Calculated properties

compound & space group & functional & mixing enthalpy with respect to Cmcm BaMnSnSb and Cmcm SrMnSnSb [meV per atom] & Voigt-Reuss-Hill Poisson ratio ν_VRH & polycrystalline longitudinal sound velocity [km s⁻¹] & shear sound speed (polycrystalline) [km s⁻¹] & ΘD (elastic) [K] \\
\hline
BaSrMn2Sn2Sb2 & Amm2 & PBEsol & 1.509 & 0.322 & 3.526 & 1.808 & 201.8 \\